Computed values

Calculations on MoCl5 adsorbed on a full inhibitor layer of butylphosphonic acid (bound by BuPO3H2 → PC4H10O3* + ½ H2; 5.4 per nm²) on bare Cu(111) slab (simulation cell cross-section 1.48 nm²) with optB88-vdW//r²SCAN+rVV10 (remark: not checked against measurements; the adsorbed precursor is ionized, so this holds only at about one per cell) yield an adsorption energy of the intact molecule, negative when bound of -0.97 eV.

With B2GP-PLYP-D3(BJ)//ωB97X-D3(BJ), we obtain for the gas-phase ion-pair formation e⁻ + ZnMe2(PMe3) → ZnMe(PMe3)⁺ + CH3⁻ + e⁻ (remark: not checked against measurements) a thermodynamic threshold energy at 0 K of 7.44 eV.

Calculations on gaseous TeHPh (name: hydrido(phenyl)tellurium) with B2GP-PLYP-D3(BJ)//ωB97X-D3(BJ) (remark: not checked against measurements) yield a vertical IP of 8.23 eV and an adiabatic ionization energy of 7.84 eV.

Calculations on the reaction Ru(cyclo[C(CHCH3)CHCHCHCH])* → Ru* + cyclo[C(CHCH3)CHCHCHCH]* on Al-terminated RuAl(100) precovered with 7.4 Al per nm² (cell cross-section 1.07 nm^2) with r²SCAN+rVV10//rev-vdW-DF2 (remark: the same calculation in rev-vdW-DF2 missed its lab check on clean surfaces' barriers; a lower path, on which other bonds change too, may exist; only an estimate, as no saddle converged; the clean surface's value is doubtful) yield a difference in gas-referenced transition-state energy between the covered and clean surfaces (covered − clean) of -0.75 eV.

Calculations on an In atom (bonded to 6 O; to 5 O without the defect; 2.60 Å from the defect) at interstitial H (charge +1; as a hydroxyl; nearest metals In at 2.6 Å, In at 2.7 Å, Zn at 2.8 Å, Zn at 3.0 Å and In at 3.1 Å) in low-density a-InGaZnO₄ model with ρ = 5.53 g·cm⁻³ with HSE06 on r²SCAN geometries (remark: such values missed their lab check, which had only other elements; a learned potential made the glass) yield a quadrupole coupling constant C_Q of ¹¹⁵In of -159 MHz.

Calculations on the reaction [C4H9O3P]H* + Ru(EtCp)2 → [C4H9O3P]Ru(EtCp)* + EtCpH (Ru(EtCp)2 = bis(ethylcyclopentadienyl)ruthenium) at a full inhibitor layer of butylphosphonic acid (bound by BuPO3H2 + OH* → PC4H10O3* + H2O; 4.7 per nm²), less one molecule per cell, on amorphous Ta2O5 with 4.7 OH per nm² (1.27 nm² cell) with ωB97M-V//r²SCAN+rVV10 (remark: not checked against measurements; from a constrained structure, not a true saddle; one patch of a glass that a learned potential made; the reference layer relaxed to a lower form; the slab has a lower form) yield a TS energy relative to separated reactants of 0.44 eV and an activation barrier from the adsorbed state of 1.32 eV.

With PBEsol on HSE06 geometries, we obtain for an interstitial Co atom (Coᵢ) in m-HfO₂ (charge +3, spin 1, about Ci symmetry, nucleus: Co with 4 O at 1.82 to 1.84 Å and 2 Hf at 2.59 Å, part of the defect and with the most spin) (remark: not checked against measurements; another electronic state than HSE06's) a ⁵⁹Co nuclear quadrupole coupling constant of -107 MHz.

With r²SCAN+rVV10, we obtain for wurtzite AlN with Mg on 6.25% of the cation sites and compensating vacancies on 2.08% of the N sites (zero stress, single Al₄₅Mg₃N₄₇ SQS, monodomain state) a clamped-ion e33 of -0.36 C/m2, an internal-strain contribution to the piezoelectric constant e33 of 1.98 C/m2 and a C33 at fixed internal atomic coordinates of 443 GPa.

Calculations on the Σ13 (001) twist grain boundary in fcc Rh with PBEsol (remark: not checked against measurements) yield a W_sep of 4.35 J m-2.

With optB88-vdW//rev-vdW-DF2, we obtain for the reaction 2 Sc(MeCp)3(g) + Al(N(CH3)2)3(g) → Sc2Al(s) + 6 cyclo[C(CH2)CHCHCHCH](g) + 3/2 C2H2(g) + 3 HCN(g) + 9 H2(g) (remark: this method missed its lab check, putting depositions too far uphill) an electronic energy change of the reaction, ΔE of 24.80 eV, a reaction free energy at 200 °C with each gas at 1 bar of 10.89 eV, a reaction free energy at 300 °C with each gas at 1 bar of 8.53 eV and a reaction free energy at 400 °C with each gas at 1 bar of 6.16 eV.

Calculations on rutile TiO2 with 1 Al for Ti and 1 interstitial H in 8 formula units (lowest arrangement found, stress-free, space group P1, the ideal rutile cell's axes a ≤ b, single domain at 0 K and fixed strain) with r²SCAN+rVV10 with PBEsol's Born charges and ε∞ (remark: this method missed its lab check; undoped rutile TiO2 comes out much too soft) yield an average static dielectric constant of 97.0, a total (electronic + ionic) dielectric constant along a of 77.0, an εb(0) of 88.8 and a static relative permittivity along the c axis of 125.

With HSE06 on r²SCAN geometries, we obtain for an O atom (bonded to 3 In and 1 Ga; 2.90 Å from the defect) at an O vacancy holding one H (charge -1; as H on metal; the missing O was bonded to 3 In and 1 Zn; nearest metals Ga at 1.6 Å, In at 1.7 Å, In at 2.4 Å, Zn at 3.0 Å and In at 3.6 Å) in amorphous In-Ga-Zn oxide (In:Ga:Zn = 2:1:1) (remark: such values missed their lab check; a learned potential made the glass; metals trap two of the electrons, and in HSE06 such forms are almost never as stable as charge +1) a NQCC C_Q for ¹⁷O of 2.60 MHz.

Calculations on amorphous Al₂O₃ with one added Na atom (EF at midgap) with r2SCAN (remark: not checked against measurements; a learned potential made the glass) yield a minimum-energy charge state q of 1 e.

With HSE06, we obtain for a Ta-on-Al substitution (Ta_Al) in AlN (most stable configuration of each charge state) (remark: not checked against measurements) a defect level E(+2/+1) − Ev, hydrostatic strain with ΔV/V₀ = -1.5% of 3.330 eV, a defect level E(+2/+1) − Ev, hydrostatic strain with ΔV/V₀ = +1.5% of 3.335 eV, a defect level E(+2/+1) − Ev, (001) biaxial strain of -2% of 3.564 eV, a defect level E(+2/+1) − Ev, (001) biaxial strain of +2% of 3.113 eV, a thermodynamic transition level (+2/+1) relative to the valence band maximum, uniaxial stress along [100] giving -1% strain, energetically preferred orientation of 3.362 eV and a thermodynamic transition level (+2/+1) relative to the valence band maximum, uniaxial stress along [100] giving +1% strain, energetically preferred orientation of 3.271 eV.

Calculations on the band of the Si-H stretch of SiH bonded to three Si (3 modes per cell) at the reacting site after the step PH3(g) → PH2* + H* (at two bonded surface atoms (bare Si and bare Si)) on otherwise H-covered Si(110) (1.3 nm² cell) with PBEsol (remark: not checked against measurements; the product may have lower forms; rough, from few k-points) yield a total in-plane IR intensity per cell (both components added) of 250 km/mol.

With r²SCAN-D4//ωB97X-D3(BJ), we obtain for the gas-phase ion-pair formation e⁻ + Hf(SiH3)Cl3 → Hf(SiH3)Cl2⁺ + Cl⁻ + e⁻ (remark: not checked against measurements) a thermodynamic threshold energy at 0 K of 9.21 eV.

With DD-PBE0, we obtain for F on O's site in amorphous In-Ga-Zn oxide (In:Ga:Zn = 1:4:1) (at an O site originally bonded to Ga at 1.81 Å, Ga at 1.87 Å, Zn at 1.94 Å) (remark: a learned potential made the glass; not checked against measurements; one site in one model) a (1+/1−) transition level below the conduction band of -0.05 eV.

Calculations on an In atom (neighbours O at 2.11, 2.12, 2.12, 2.14 and 2.33 Å; nearest metal In at 3.19 Å; 3.94 Å from the defect) at an O vacancy holding one H (charge 0; as H on metal; the missing O was bonded to 3 In; nearest metals In at 2.1 Å, In at 2.5 Å, In at 2.5 Å, In at 3.3 Å and In at 3.6 Å) in amorphous form of In₂O₃ with HSE06 on r²SCAN geometries (remark: not checked against measurements; a learned potential made the glass; it may ionize in a larger cell; this method's Ga and In couplings were 30 to 70% too small in two measured radicals; the isotropic part lacks core polarization; this form is never the stable one in HSE06) yield an A_iso(¹¹⁵In) of 77.8 MHz, a principal ¹¹⁵In hyperfine coupling constant of least magnitude of 67.0 MHz, an intermediate-magnitude principal value of the ¹¹⁵In hyperfine tensor of 68.1 MHz and a ¹¹⁵In A-tensor principal value (largest by absolute value) of 98.3 MHz.

Calculations on the polar Ab Bc configuration of parallel bilayer BN (εxx = εyy = +1%, atomic planes listed from the bottom, A/B/C for anions and a/b/c for cations) with rev-vdW-DF2 (remark: not checked against measurements) yield a vacuum-aligned VBM (upper-side vacuum) of -5.934 eV and a conduction band minimum relative to the top vacuum level of -1.541 eV.

With HSE06 + Boltzmann transport with a constant mean free path, we obtain for Hf2Au in I4/mmm (r2SCAN structure) (remark: the same calculation in r2SCAN missed its lab check) an effective carrier density derived from the magnitude of the averaged Hall coefficient at 295 K of 0.989 ×10²² cm⁻³ and a 295 K Hall mobility per nm of MFP of 2.81 cm²/Vs.

With LAK, we obtain for LiZrSe2 in P-3m1 (r2SCAN structure) (remark: the lattice has imaginary phonons at 295 K in one or more functionals) an average carrier speed at the Fermi level of 5.81 ×10⁵ m/s.

Calculations on 3R-Ta₂CS₂ (after r2SCAN structural relaxation) with HSE06 + Boltzmann transport with a constant mean free path (remark: the same calculation in r2SCAN missed its lab check; without dispersion, so weakly bound layers or chains may lie too far apart; so anisotropic that a polycrystal's value can lie far from the mean; numerically unsure, as it hardly conducts in one direction) yield an ordinary Hall coefficient for B ∥ a and ωcτ ≪ 1 at 295 K (RH < 0 for electrons) of 6.90 ×10⁻¹⁰ m³/C, a low-field ordinary Hall coefficient RH at 295 K for B ∥ c of -2.27 ×10⁻¹⁰ m³/C and an ordinary ⟨RH⟩ (295 K, B → 0, orientation average) of 3.84 ×10⁻¹⁰ m³/C.

With RPBE//rev-vdW-DF2, we obtain for the reaction 3 NiCp(NO)(g) + SiCl4(g) + 7/2 H2(g) → Ni3Si(s) + 3 CpH(g) + 3 NO(g) + 4 HCl(g) (remark: this method missed its lab check, putting depositions too far uphill) an electronic energy change of the reaction, ΔE of 4.03 eV, a reaction free energy at 200 °C with each gas at 1 bar of 1.89 eV, a reaction free energy at 300 °C with each gas at 1 bar of 1.43 eV and a reaction free energy at 400 °C with each gas at 1 bar of 0.99 eV.

With r²SCAN-D4//ωB97X-D3(BJ), we obtain for the gas-phase dissociative ionization e⁻ + MoCl4(OtBu) → MoCl3(OtBu)⁺ + Cl + 2 e⁻ (remark: not checked against measurements) a thermodynamic threshold energy at 0 K of 10.13 eV.

Calculations on one HCl molecule in Si₂₈B₆P₄O₇₅ model of BPSG with three B and two P for every 14 Si with r²SCAN+rVV10 (remark: not checked against measurements; the glass is a bond-switching model; for the intact gas, which may also react with the glass; in some cells the gas reacts beyond the saddle, or the top is approximate, as no saddle converged) yield a median of ETS − E_gas for permeation over 5 cells (TS: highest point of the easiest path through the glass, gas: free-gas reference state) of 0.94 eV, a ZPE-corrected permeation barrier (highest point on the lowest-barrier path through the glass, relative to the free gas, median of 5 cells) of 1.01 eV, a median of ETS − E_min for diffusion over 5 cells (TS: highest point of the easiest path through the glass, min: lowest-energy site) of 1.47 eV and a ZPE-corrected diffusion barrier (highest point on the lowest-barrier path through the glass, relative to the most stable site, median of 5 cells) of 1.49 eV.

Calculations on the reaction O-H* + MoOCl4 → O-MoOCl3* + HCl on (101) surface of α-cristobalite SiO₂ with 4.9 single Si-OH groups per nm² (simulation cell cross-section 1.63 nm²) with optB88-vdW//r²SCAN+rVV10 (remark: not checked against measurements) yield an adsorbed-product state energy with respect to the isolated reactants of -0.78 eV, a reaction energy to the fully separated products, referenced to the separated reactants of -0.30 eV and an E_des of the gaseous product of 0.48 eV.

Calculations on a surface Mo atom (bonded to 2 O and 10 Mo, and to C of the adsorbate; 1.1 Å below the adsorbate-free surface's top heavy atom; one of 2 alike) beside intact adsorbed tricarbonyl(2,3-dimethylbutadiene)ruthenium on Mo(110) with one threefold-site O atom per two top-layer Mo atoms (2×1 periodicity) (adsorbate coverage of 0.89 per nm²) with r²SCAN+rVV10 (remark: at best metastable, as a reacted form is lower) yield a length of the shortest molybdenum–oxygen bond of 2.07 angstrom, a maximum Mo–O bond length of 2.09 angstrom, a min. Mo-Mo bond distance of 2.64 angstrom, a largest bond length d(Mo–Mo) of 3.22 angstrom and a Mo–C bond length to the adsorbate of 2.17 angstrom.

With HSE06 on r²SCAN+rVV10 geometries, we obtain for the (101̄0)-plane 180° domain wall of wz-Al₀.₇₀₄Sc₀.₂₉₆N (zigzag IDB*, single disorder realization, 216 sites) (remark: not checked against measurements) a DW energy of 158 mJ/m² and a mean energy barrier for one-step propagation of a planar domain wall of 368 mJ/m².

Calculations on the second saddle point along the path for aqueous-phase Si–N cleavage by HF₂⁻ in a Si(NH₂)₃–N(SiH₃)₂ cluster representing silicon nitride (3 further explicit waters, etchant at 1 mol/L, associative path; at this point: Si-N breaks and H transfer) with ωB97M-V/SMD//B3LYP-D4 yield a WBI of the Si–N bond to the leaving group of 0.05, an intrinsic atomic orbital (IAO) charge on the Si center of 1.89 e and an intrinsic atomic orbital (IAO) charge of the departing nitrogen of -1.39 e.

With r²SCAN+rVV10, we obtain for the band of the antisymmetric deformation of SiH3 bonded to Si (4 modes per cell) at the reacting site after the step Si2H6(g) → SiH3* + SiH3* (at the two atoms of one dimer (bare Si and bare Si)) on (2×1)-reconstructed Si₀.₂₅Ge₀.₇₅(001) surface terminated with hydrogen except at the reaction site (supercell cross-section 2.5 nm²) (remark: not checked against measurements; this method's intensities are noisy on Si and Ge, and weak ones by twofold or more; the product may have lower forms) an IR intensity per cell with the field normal to the surface of 3.3 km/mol.

With LAK, we obtain for interstitial F in a stack of a-SiO₂ between Mo(110) electrodes, O-enriched by 1.8 per nm² (in the electrode, 2.8 Å from interface 1, 8.9×10¹³ cm⁻²) (remark: one site in one model; includes a wider rearrangement of the stack; not checked against measurements) a defect formation energy for electrons exchanged with the electrode Fermi level, with respect to F₂ molecules of 0.60 eV.

Calculations on gaseous RuF5 (10 Pa in N₂ carrier gas at 100 Pa) with unimolecular rate theory on ωB97M-V//PBE0-D3(BJ) (remark: this method missed its lab check on main-group rates; the vapour is mostly oligomers, which may decompose faster; faster routes may be missing) yield a decadic logarithm of the maximum total rate of single-step unimolecular decomposition via monomers in s⁻¹ at 100 °C of -23.0, a decadic logarithm of the maximum total rate of single-step unimolecular decomposition via monomers in s⁻¹ at 200 °C of -13.2, a decadic logarithm of the maximum total rate of single-step unimolecular decomposition via monomers in s⁻¹ at 300 °C of -7.0, a decadic logarithm of the maximum total rate of single-step unimolecular decomposition via monomers in s⁻¹ at 400 °C of -3.1 and a temperature at which an upper bound on the total one-step unimolecular decomposition rate by way of monomers reaches 0.01 s⁻¹ of 445 °C.